DFT results

compound	case	method	remark	result
SiO2/Si0.75Ge0.25(110) stack with the Si0.75Ge0.25 coherently strained to silicon	Si atom (bonded to 3 Si at 2.33 to 2.36 Å and 1 Ge at 2.43 Å; 0.9 Å into the Si0.75Ge0.25 from the interface) in a stack	HSE06	one small model of the interface	q_Si (IAO, ground state) -0.20 e
single Cu adatom on Mo(110) with Co in a quarter of its top layer	-	r2SCAN+rVV10	this method missed its lab check on metal adatoms; the added element's arrangement is assumed	E_b of the adatom relative to the free atom (negative = bound) -3.849 eV